Simulation summary

At the r²SCAN+rVV10 level, Na2Pb3PuS6 in C2/m, no. 12 shows a magnetic moment of 0.0 μB/atom.

At the r2SCAN meta-GGA level, ScHf2Ru4Al in R-3m, no. 166 shows a plasma frequency of 4.48 eV, a rms Fermi velocity of 5.25 ×10⁵ m/s, a resistivity times mean free path of 13.6 ×10⁻¹⁶ Ω m², a lowest plasma frequency of 4.39 eV, a highest plasma frequency of 4.65 eV and a resistivity times mean free path along best axis of 12.8 ×10⁻¹⁶ Ω m².

At the HSE06 hybrid DFT level, Sr2InGaSe5 in Cmc21 shows a calculated band gap of 2.0 eV.

According to r²SCAN+U, V2Si2O7 in Fd-3m has an energy above hull of 75 meV/atom and a density of 4.72 g/cm³.

At the HSE06 hybrid DFT level, Ca2(O2)Cl2 in C2/m shows a calculated band gap of 5.0 eV.

At the r2SCAN meta-GGA level, Pd6CuAs in I4/mmm, no. 139 shows a formation energy of -0.2 eV/atom.

At the r²SCAN+U level, LaNp2O6 in P-1, no. 2 shows a magnetic moment of 0.6 μB/atom.

At the r2SCAN meta-GGA level, Rh2AuSn in Fm-3m shows a mean Bader basin volume (Rh) of 16.0 Å³, a mean Bader basin volume (Au) of 17.2 Å³ and a mean Bader basin volume (Sn) of 15.1 Å³.